Simulation summary

the reaction Mo(C6H6)(CO)* → Mo(C6H6)* + CO* on Mo(110) precovered with 8.0 O per nm², 1.12 nm² cell
functional: optB88-vdW//rev-vdW-DF2
remark: this method puts whole depositions too far uphill; the layer rearranges into a higher form than its reference, and a lower one may exist
reaction energy at infinite separation of the adsorbed species: 0.40 eV

Ru(0001) surface, no adsorbates or surface termination groups, reaction AlMe2* → AlMe* + Me* (further dissociation; following AlMe3 → AlMe2* + Me*; the grafted Al is bonded to three Ru of the surface), 1.01 nm² cell
functional: r2SCAN+rVV10
remark: not checked against measurements; a ligand had already left the adsorbed group, unlike in the equation; other bonds change too; the starting fragment isn't quite the equation's; the surface rearranged as it relaxed
E_rxn: 0.52 eV